Simulation summary

Formula, Symmetry, System, Functional, Remark, Result
tetragonal O2Zr, -, Fe substitutional on Zr (FeZr), r2SCAN with HSE06 band edges, further charges may be stable, transition level above valence band (-1/-2) 3.83 eV; transition level below conduction band (-1/-2) 1.88 eV; transition level above valence band (-2/-4) 5.71 eV; transition level below conduction band (-2/-4) 0.00 eV
calcium ferrite-type O4Sc2Sr, -, O interstitial (O_i), HSE06, further charges may be stable, transition level above valence band (0/-2) 2.91 eV; transition level below conduction band (0/-2) 2.25 eV
monoclinic HfO4Zr, Pc, "complex of a Ga substitutional on Hf and a Mg substitutional on Hf (GaHf–MgHf), ordered alloy structure", r²SCAN, the host may rearrange around Ga_Hf–Mg_Hf(0); the host may rearrange around Ga_Hf–Mg_Hf(-1), transition level above valence band (0/-1) 0.54 eV
monoclinic CaGa2O4, -, "N substitutional on O (NO), site multiplicity 4, Wyckoff letter e, coordinates 0.14 0.74 0.07", HSE06, -, transition level above valence band (+3/+2) 0.97 eV; transition level below conduction band (+3/+2) 3.91 eV; transition level above valence band (0/-1) 2.97 eV; transition level below conduction band (0/-1) 1.91 eV